DFT results

Q: What does r2SCAN give for monoclinic AgAsO3 (C2/m, No. 12)?
A: The ΔEf is -0.9 eV per atom.

Q: What does r2SCAN+rVV10 give for triclinic C2CoN2S2 (P-1, No. 2)?
A: The ΔEf is 0.1 eV per atom.
Measurements on C2CoN2S2 (C2/m) find a formation enthalpy of 24.2 kcal/mol (298 K, thiocyanate).

Q: What does r2SCAN give for CaPtSiH (P4/nmm)?
A: The ΔEf is -0.8 eV per atom.

Q: What does r2SCAN give for monoclinic Fe2K2O5 (C2/m, No. 12)?
A: The ΔEf is -1.6 eV per atom.

Q: What does r2SCAN+U give for monoclinic FeHMnO4 (Pc, No. 7)?
A: The ΔEf is -1.6 eV per atom.

Task: estimate the HSEsol result for BaCdOTe (P63mc).
Answer: ΔEf -1.7 eV per atom

Q: What does HSE06 give for Na2SiO3 (Cmc21)?
A: The ΔEf is -2.4 eV per atom.
As measured, it has a formation enthalpy of -372.2 kcal/mol (298 K).

Task: estimate the PBE result for hexagonal HfIrSn (P-62c, No. 190).
Answer: ΔEf -0.7 eV per atom

Task: estimate the r2SCAN result for orthorhombic Al2H7Na (Imma, No. 74).
Answer: ΔEf -0.1 eV per atom

Task: estimate the r2SCAN result for orthorhombic Fe4Ge4Ti3 (Immm, No. 71).
Answer: ΔEf -0.3 eV per atom

Task: estimate the r2SCAN0 result for Ra2BeF6 (I4/mmm).
Answer: ΔEf -3.9 eV per atom

Q: What does B3LYP give for FeO (C2/c)?
A: The ΔEf is -1.5 eV per atom.
Experiment gives FeO (wüstite, Fm-3m) a formation enthalpy of -272 kJ/mol (298.15 K, actual composition about Fe0.95O).

Task: estimate the r2SCAN+rVV10 result for P (Cmmm).
Answer: ΔEf 0.2 eV per atom
As measured, P (red, triclinic) has a formation enthalpy of -17.6 kJ/mol (298 K).

Q: What does r2SCAN+rVV10 give for triclinic H2O12S3Sr2 (P-1, No. 2)?
A: The ΔEf is -2.0 eV per atom.

Q: What does r2SCAN give for tetragonal Be2Co4NbSc (P4/mmm, No. 123)?
A: The ΔEf is -0.1 eV per atom.

Q: What does r2SCAN+rVV10 give for hexagonal Ag3KS3Tl2 (P63/mmc, No. 194)?
A: The ΔEf is -0.5 eV per atom.

Task: estimate the r2SCAN+D4 result for La2Cd3O2Br8 (P-3m1).
Answer: ΔEf -1.9 eV per atom

Task: estimate the PBE result for monoclinic Nb3Ni5Sb5 (C2, No. 5).
Answer: ΔEf -0.3 eV per atom

Q: What does r2SCAN give for Cd2TeSe (I-42d)?
A: The ΔEf is -0.7 eV per atom.

Task: estimate the PBEsol result for Sc4Pt7Ga6 (Im-3m).
Answer: ΔEf -1.0 eV per atom

Task: estimate the PBE result for tetragonal Ir2La5Sn (I4/mcm, No. 140).
Answer: ΔEf -0.7 eV per atom

Task: estimate the r2SCAN result for Pt (Fm-3m).
Answer: ΔEf 0.0 eV per atom

Task: estimate the r2SCAN result for tetragonal Be4Ir3Os2 (I4/mmm, No. 139).
Answer: ΔEf -0.5 eV per atom

Task: estimate the r2SCAN+rVV10 result for CuIn3SnP4 (R3m).
Answer: ΔEf -0.2 eV per atom

Q: What does r2SCAN+rVV10 give for RbTe6 (Cmmm)?
A: The ΔEf is -0.2 eV per atom.

Task: estimate the PBE result for Heusler NbNi2Sn.
Answer: ΔEf -0.2 eV per atom

Q: What does r2SCAN+rVV10 give for monoclinic CCl2F6Si (P21, No. 4)?
A: The ΔEf is -2.2 eV per atom.

Task: estimate the PBE result for cubic ReTa (Pm-3m, No. 221).
Answer: ΔEf -0.4 eV per atom

Q: What does r2SCAN+U give for LiCuFeF6 (P2)?
A: The ΔEf is -2.5 eV per atom.

Q: What does r2SCAN give for rhombohedral ordered Ge0.5Si0.5P (R3m, No. 160)?
A: The ΔEf is -0.1 eV per atom.

Task: estimate the r2SCAN result for hexagonal BaO2Zn (P63/mmc, No. 194).
Answer: ΔEf -2.1 eV per atom

Q: What does PBE give for K2SO4 (P-3m1)?
A: The ΔEf is -1.8 eV per atom.
Experimentally, K2SO4 (arcanite, Pnma) has a formation enthalpy of -1437.8 kJ/mol (298 K).